DFT results

| Crystal | Symmetry | System | Theory | Maximum magnetocaloric entropy change per unit mass at 5 T [J/(kg K)] | Maximum volumetric magnetic entropy change for a field change of 5 T [mJ/(cm³ K)] |
|---|---|---|---|---|---|
| monoclinic double perovskite Lu2NiMnO6 | - | couplings: orders-hse06, transition: Curie, tesla: 5 | classical Monte Carlo in a field (on HSE06's couplings and r2SCAN+U's moments) | 5.4 | 47 |
| VOF | No. 31 | couplings: orders-hse06, transition: Curie, tesla: 5 | classical Monte Carlo in a field (on HSE06's couplings and r2SCAN+U's moments) | 8.3 | 36 |